Calculated properties

Q: What does HSE06 ΔSCF on r2SCAN+rVV10 geometries give for a C atom (in CHO2; bonded to H and 2 O) of the adsorbed product of the step OH* + HCOOH → O2CH* + H2O on hydroxylated hexagonal La2O3(0001), with 10.0 OH per nm² (coverage 0.83 per nm²) (remark: its lab check passed, but had no case like this; one of several forms of this termination; the surface is metastable, as it has a lower form; the product may have lower forms; a little less sure, as it converged slowly)?
A: The core-level C 1s binding energy (from the vacuum level of the adsorbate-free surface, calibrated to one measured line) is 292.84 eV.

Task: estimate the RPBE ΔSCF on r2SCAN+rVV10 geometries result for a C atom (bonded to H and 2 C, and to 2 Mo of the surface; one of 2 alike) of intact adsorbed (benzene)(1,3-cyclohexadiene)ruthenium on pristine Mo(110) (coverage 0.89 per nm²) (remark: its lab check passed, but had no case like this; partly dissociated, with a bond stretched by over 18%).
Answer: core-level C 1s binding energy (from the Fermi level, calibrated to one measured line) 284.35 eV

Task: estimate the RPBE ΔSCF on r2SCAN+rVV10 geometries result for a C atom (bonded to 3 H and N; one of 6 alike) of intact adsorbed SiH(NMe2)3 on pristine Co(0001) (coverage 1.19 per nm²) (remark: its lab check passed, but had no case like this; at best metastable, as a reacted form is lower; the hole is probably overscreened in this small cell).
Answer: core-level C 1s binding energy (from the Fermi level, calibrated to one measured line) 285.99 eV

Task: estimate the PBEsol ΔSCF on r2SCAN+rVV10 geometries result for a C atom (bonded to 2 H and 2 C) of intact adsorbed EtCOOH on bare (-111) surface of monoclinic ZrO₂ (coverage 0.75 per nm²) (remark: its lab check passed, but had no case like this; at best metastable, as a reacted form is lower; a bond of the surface opens).
Answer: core-level C 1s binding energy (from the vacuum level of the adsorbate-free surface, calibrated to one measured line) 289.97 eV

Q: What does r2SCAN ΔSCF on r2SCAN+rVV10 geometries give for a C atom (bonded to H and 2 C) of intact adsorbed Pt(MeCp)Me3 on pristine Ru(0001) (coverage 0.99 per nm²) (remark: its lab check passed, but had no case like this; partly dissociated, with a bond stretched by over 18%; at best metastable, as a reacted form is lower)?
A: The core-level C 1s binding energy (from the Fermi level, calibrated to one measured line) is 283.55 eV.

Task: estimate the PBEsol ΔSCF on r2SCAN+rVV10 geometries result for a C atom (in C2H5Zn; bonded to 2 H, C and Zn) of the adsorbed product of the step ZnEt2 → ZnEt* + Et* on pristine InP (110) facet (coverage 0.68 per nm²) (remark: its lab check passed, but had no case like this; the product may have lower forms).
Answer: core-level C 1s binding energy (from the vacuum level of the adsorbate-free surface, calibrated to one measured line) 288.91 eV

Q: What does PBEsol ΔSCF on r2SCAN+rVV10 geometries give for a C atom (bonded to 3 H and O; one of 4 alike) of intact adsorbed Hf(OMe)4 on fully NH-covered TiN(111), with NH on the N sites that continue the bulk lattice (coverage 1.08 per nm²) (remark: its lab check passed, but had no case like this; an idealized termination; the hole is probably overscreened in this small cell)?
A: The core-level C 1s binding energy (from the Fermi level, calibrated to one measured line) is 286.19 eV.

Task: estimate the HSE06 ΔSCF on r2SCAN+rVV10 geometries result for a C atom (in C10H16, which has no bond to the surface; bonded to 3 C; one of 4 alike) of reacted Sr(C5Me5)2 (split into C10H15Sr (on O) and C10H16 (with H from the slab, with no bond to the surface)) on α-cristobalite SiO₂(101) with 4.9 Q³ silanols/nm² (coverage 0.61 per nm²) (remark: its lab check passed, but had no case like this; other products may be lower).
Answer: core-level C 1s binding energy (from the vacuum level of the adsorbate-free surface, calibrated to one measured line) 289.64 eV